At the r2SCAN meta-GGA level, As substituting for N in Co3N (P6322) (1 in 6) shows an energy of substitution of 1.51 eV.

According to vdW-DF2, a phosphorus substitutional on tellurium (site 1 of 2) in rhombohedral GaS3Te4Y8 (#166) (1-in-8 replacement) (remark: doubtful: it includes the strain energy of another functional's geometry) has an energy of substitution of -0.55 eV.